Computed values

La2Rh6P (No. 225) was studied in r2SCAN, harmonic, where its r2SCAN-calculated lowest optical vibrational frequency at Γ (minus sign for imaginary modes) equals 85 cm^-1, its highest Γ-point phonon frequency without LO-TO splitting (r2SCAN) equals 381 cm^-1, its lowest cell-doubling phonon frequency (r2SCAN, negative if imaginary) equals 57 cm^-1, its frequency of the leading phonon instability in r²SCAN (negative, 0 if no mode is unstable) equals 0 cm^-1, its r²SCAN maximum phonon frequency ω_max equals 388 cm^-1 and its average phonon frequency (r2SCAN) equals 152 cm^-1.